DFT results

| Compound | Space group | Case | experiment | Theory | Calculated energy band gap [eV] |
|---|---|---|---|---|---|
| 6H-SiC | P63mc | - | band gap = 3.05 eV (6H, 298 K) | DFT (PBE) | 2.0 |
| NbSSe | R3m | - | - | LDA (VWN) | 0.0 |
| BC2N | P2221 | +2% uniaxial strain along [001], other dimensions held | unstrained BC2N (phase not stated): band gap = 2.1 eV (indirect, high-resolution EELS) | HSE06@PBE | 3.5 |
| Ge5Sn3 | Cm | +4.5% shear strain between [010] and [100] | - | DFT (r2SCAN) | 0.0 |